Simulation summary

monoclinic RbAsH$_{4}$ [No. 5]; DFT-PBEsol; computed band gap: 1.59 eV
rhombohedral LaCsSTe [No. 160], -3.6% biaxial strain in the (0001) plane, other dimensions held; DFT-HSE06; computed band gap: 1.99 eV
SrSO [Imm2], on the lattice of CaSO; GW (G0W0 from r²SCAN); computed band gap: 3.36 eV
tetragonal Al$_{4}$GaAs$_{2}$Sb$_{3}$ [No. 119], -1.5% biaxial strain in the (001) plane, other dimensions held; DFT-HSE06; computed band gap: 1.63 eV
tetragonal In$_{2}$YLaO$_{6}$ [No. 123]; DFT-r2SCAN; computed band gap: 2.10 eV
orthorhombic LiPd$_{3}$La$_{4}$ [No. 25]; vdW-DF-cx; computed band gap: 0.00 eV
ScInAl2N4 [Cmmm], at 6 GPa; DFT-HSE06; computed band gap: 3.26 eV
orthorhombic HgCdMgS$_{3}$ [No. 44]; B3PW91; computed band gap: 2.31 eV